DFT results

Compound  Symmetry  Case  Theory  Remark  Result  expt.
YMn3O5  P3m1  -  DFT-r2SCAN  -  maximum local magnetic moment 3.93 μB; μ_0M_s 0.00 T  -
Na3FeSc2Ir2O9  R3m, no. 160  -  DFT-r2SCAN  -  stabilization energy of the most stable spin configuration found, collinear or not, relative to the trial's own configuration 16.0 meV per magnetic atom; noncollinear stabilization energy with the crystal structure held fixed 25.7 meV per magnetic atom; angle between the nearest non-collinear spins 120 degrees; noncollinear (NCL) energy gain ΔE vs. the lowest collinear (CL) state 16.0 meV per magnetic atom; energy gain of noncoplanar order over the lowest coplanar or collinear state 0.0 meV per magnetic atom; ΔE = E(FM) − E(lowest order, noncollinear included) 350 meV per magnetic atom  -
BaHfSnTe5  P1, no. 1  -  DFT-r2SCAN  -  density ρ 6.17 g/cm³; decomposition energy (negative if stable) 67 meV atom⁻¹; crystal binding energy relative to isolated atoms 3.80 eV per atom; DOS at the Fermi level 0.14 per eV per atom  -
PbPaTe  I4/mmm, no. 139  -  DFT-HSE06  -  computed bandgap 0.0 eV  -
Cs2K4CdP2Te  R-3m  -  HSE06 under pressure (with r2SCAN's cells and pressures)  -  derivative of the minimum direct HSE06 bandgap with respect to ln V -2.72 eV  -
NaLi3Bi2  P-3m1  -  optB86b-vdW  -  magnetic moment per atom 0.0 μB per atom  -
CsRbCu4F12  I-4m2  (112) surface  r2SCAN+rVV10  perhaps lowered by a distortion  surface energy σ 0.6 J m⁻²  -
Ba3V4Ag3  C2/m, no. 12  -  DFT-r2SCAN  -  density ρ 5.75 g/cm³; decomposition energy (negative if stable) 223 meV atom⁻¹; crystal binding energy relative to isolated atoms 3.28 eV per atom; DOS at the Fermi level 0.74 per eV per atom  -
CoPdGa  Pnma  double counting: fixed, bands: pbesol, kelvin: 600  PBEsol+DMFT at 600 K with a fixed double counting  -  magnetic-ion share of the DMFT DOS at the gap edge where that share is smaller (0 if gapless or if a wide band sets the gap) 0.00 %  -
FeHf2ZrN5  C2/m, no. 12  -  DFT-r2SCAN  -  energy advantage of parallel spin alignment over the best alternative arrangement -485 meV per magnetic atom  -
CuZr2MoN4  P-1, no. 2  -  DFT-r2SCAN  -  computed minimum direct energy gap 0.95 eV  -
Y4SbO4I(201) surface  C2/m, no. 12  -  DFT-r2SCAN  perhaps lowered by a distortion  surface energy σ 0.7 J m⁻²  -
Co3RhSi2  R-3m, no. 166  -  DFT-r2SCAN  -  density ρ 8.06 g/cm³; decomposition energy (negative if stable) 19 meV atom⁻¹; crystal binding energy relative to isolated atoms 5.26 eV per atom; DOS at the Fermi level 0.48 per eV per atom  -
YVO4  I41/amd  -  DFT-HSE06  -  computed minimum direct energy gap 4.49 eV  band gap = 3.5 eV
In2MoO6  P2/c  -  DFT-r2SCAN  -  computed minimum direct energy gap 2.41 eV  -
CaRuO4  I41/amd  -  DFT-r2SCAN  -  density ρ 3.86 g/cm³; decomposition energy (negative if stable) 57 meV atom⁻¹; crystal binding energy relative to isolated atoms 5.05 eV per atom  -
WGa9  P4/nmm  -  DFT-r2SCAN  -  density ρ 7.17 g/cm³; decomposition energy (negative if stable) 92 meV atom⁻¹; crystal binding energy relative to isolated atoms 3.30 eV per atom; DOS at the Fermi level 0.23 per eV per atom  -
Ca2OSe  P4/nmm, no. 129  -  DFT-r2SCAN  -  heat of formation -2.5 eV per atom  -
InVO3  P6_3mc, no. 186  -  r2SCAN+U  -  density ρ 5.98 g/cm³; decomposition energy (negative if stable) 91 meV atom⁻¹  -
NbSiO4  I4/mcm  -  DFT-r2SCAN  -  magnetic moment per atom 0.2 μB per atom  -
LiTiO2  I41/amd  -  DFT-r2SCAN  -  heat of formation -2.9 eV per atom  -
YNiNbO5  Pc, no. 7  -  r2SCAN+U  the magnetic order is undecided  maximum local magnetic moment 1.65 μB; μ_0M_s 0.24 T; energy advantage of parallel spin alignment over the best alternative arrangement 0.0 meV per magnetic atom  -
TiIn2Sn  P4/mmm  -  DFT-r2SCAN  -  density ρ 7.07 g/cm³; decomposition energy (negative if stable) 112 meV atom⁻¹; crystal binding energy relative to isolated atoms 3.29 eV per atom; DOS at the Fermi level 0.53 per eV per atom  -
Mn2VSbTe2  Cmcm, no. 63  -  r2SCAN+rVV10  -  maximum local magnetic moment 4.17 μB; μ_0M_s 0.00 T; absolute value of the spin polarization at EF 0.00 %; energy advantage of parallel spin alignment over the best alternative arrangement -80 meV per magnetic atom  -
NaCrTe2  P6_3/mmc, no. 194  -  DFT-r2SCAN  -  maximum altermagnetic spin splitting 0.08 eV; altermagnetic (AM) stabilisation energy ΔE = min(E_non-AM) − min(EAM) 0.9 meV per magnetic atom  -
BiFeO3  P213  (201) surface  r2SCAN+U  perhaps lowered by a distortion  surface energy σ 0.6 J m⁻²  -
tetragonal Ag2CdI4  I-42m, no. 121  -  DFT-HSE06  -  computed minimum direct energy gap 2.82 eV; bandgap calculated with spin–orbit coupling (SOC) 2.52 eV  -
GeB2Se5  P4_2/mcm, no. 132  -  r2SCAN+rVV10  -  density ρ 4.18 g/cm³; decomposition energy (negative if stable) 117 meV atom⁻¹; crystal binding energy relative to isolated atoms 3.89 eV per atom  -
Sc2Zr4O8Se2S  P3m1  -  r2SCAN+rVV10  -  heat of formation -3.2 eV per atom  -
SO2  Aea2, no. 41  -  DFT-HSE06  -  computed minimum direct energy gap 4.87 eV  -
Au3HSe2O8  C2/m, no. 12  -  DFT-r2SCAN  -  bulk modulus B0 26 GPa  -
Sr2Cu3O5  Immm, no. 71  -  G₀W₀@HSE06  -  smallest same-spin direct gap from G0W0 on top of HSE06 3.65 eV; exchange splitting of the conduction band minimum from G0W0 on top of HSE06 0.00 eV; HSE06+G0W0 band gap 3.22 eV; exchange splitting of the valence band maximum from G0W0 on top of HSE06 0.00 eV  -